Simulation summary

Formula  System  Method  Remark  Result
the reaction COOH* → COH* + O* on Ru(10-15)  -  harmonic transition-state theory on optB88-vdW//rev-vdW-DF2  the same calculation in rev-vdW-DF2 missed its lab check on barriers  log10 of the forward rate constant in s⁻¹ (200 °C) 2.2; log10 of the forward rate constant in s⁻¹ (300 °C) 4.0; log10 of the forward rate constant in s⁻¹ (400 °C) 5.2; log10 of the backward rate constant in s⁻¹ (300 °C, per site at unit coverages) -0.9
amorphous mixed oxide of indium, gallium and zinc in the atomic proportions 1:1:4  O vacancy holding one H (charge 0; as H on metal; the missing O was bonded to 2 In and 2 Zn; nearest metals In at 1.9 Å, In at 2.2 Å, Zn at 2.3 Å, Zn at 2.5 Å and In at 3.5 Å)  HSE06  not checked against measurements; a learned potential made the glass; it may ionize in a larger cell  energy relative to the mean of the two neighbouring charge states (positive if this form is never stable) 0.93 eV
rutile TiO2 with 2 Sc for Ti and 1 O vacancy in 8 formula units  lowest arrangement found, (101) film clamped to the lattice of SnO2, space group P1, the ideal rutile cell's axes  PBEsol on r2SCAN+rVV10 geometries  not checked against measurements  mean Born effective charge of O along a -2.62 e; mean Born effective charge of O along b -2.64 e; mean Born effective charge of O along c -3.12 e
D8m Mo₅Si₃  -  HSE06  not checked against measurements  Fermi surface area summed over both spins 17.7 Å⁻²; mean Fermi velocity 4.57 ×10⁵ m/s; density of states at the Fermi level 0.367 states/(eV atom)
β-Si3N4(0001) with 6.0 NH2 and 6.0 NH per nm²  gain peak (mostly the C-H stretch of CH3 bonded to N) in the infrared difference spectrum (after less before, reacting groups only, field normal to the surface, 20 cm-1 line width) of the step N-H* + SiMe3(NMe2) → N-SiMe2(NMe2)* + CH4, 1.5 nm² cell  r2SCAN+rVV10  not checked against measurements; the product may have lower forms  infrared intensity gained (per cell, as that of one line of the same height) 99 km/mol
Si  (Cᵢ + Oᵢ) complex, charge 0, atom: Si with 1 C at 1.76 Å, 1 O at 1.86 Å and 3 Si at 2.31 to 2.54 Å, 1.8 Å from the defect  r2SCAN ΔSCF  such values missed their lab check; one k-point can split like atoms by about 0.3 eV; the frozen core may make Si's shifts 10 to 20% too large  core-level Si 2p binding-energy shift (relative to the perfect crystal) 0.90 eV; initial-state part of the Si 2p shift (relative to the perfect crystal) 0.54 eV; final-state (screening) part of the Si 2p shift (relative to the perfect crystal) 0.36 eV
H-saturated Si₀.₅Ge₀.₅(100)-(2×1) with one H per dimerized surface atom  band of the Ge-H stretch of GeH bonded to two Ge and Si (one mode per cell) at the reacting site before the step Si-H* + Hf(NMe2)4 → Si-Hf(NMe2)3* + HNMe2, cell area 1.2 nm²  r2SCAN+rVV10  one random arrangement of the alloy  harmonic wavenumber 2060 cm-1; anharmonic wavenumber (Morse estimate) 1980 cm-1; harmonic wavenumber with D in place of H 1467 cm-1
amorphous mixed oxide of indium, gallium and zinc in the atomic proportions 3:1:2  Zn atom (neighbours O at 1.84, 1.93 and 1.95 Å; nearest metal Zn at 2.82 Å; 2.22 Å from the defect) at an O vacancy (charge +1; the missing O was bonded to 1 In, 1 Ga and 2 Zn; nearest metals In at 1.8 Å, Zn at 2.2 Å, Zn at 2.6 Å, Ga at 3.0 Å and Ga at 3.6 Å)  r2SCAN  a learned potential made the glass; this form is never the stable one in HSE06  net s spin on the atom (in its PAW sphere) 0.004 electrons; net p spin on the atom (in its PAW sphere) 0.011 electrons; net d spin on the atom (in its PAW sphere) 0.010 electrons